{"formula": "Cu", "sg": "Fm-3m", "case": "interstitial C paired with Co substituting for Cu, supercell size: 108 sites", "xc": "DFT-r2SCAN", "remark": "not checked against measurements; the functionals find different magnetic states; a lower filling of the d orbitals may be missing; only an order of magnitude, with no vibrational entropy", "log10 of the equilibrium pairing constant (the pairs' concentration over the product of the lone atoms', all per host atom, in dilute solution at 100 °C)": 8.3, "log10 of the equilibrium pairing constant (the pairs' concentration over the product of the lone atoms', all per host atom, in dilute solution at 400 °C)": 4.9}
{"formula": "Ru", "sg": "P63/mmc", "case": "Cu-S pair (Cu on Ru's site and S on Ru's site), 96-site supercell", "xc": "RPBE on rescaled r2SCAN geometries", "remark": "not checked against measurements; only an order of magnitude, with no vibrational entropy", "log10 of the equilibrium pairing constant (the pairs' concentration over the product of the lone atoms', all per host atom, in dilute solution at 100 °C)": 5.3, "log10 of the equilibrium pairing constant (the pairs' concentration over the product of the lone atoms', all per host atom, in dilute solution at 400 °C)": 3.2}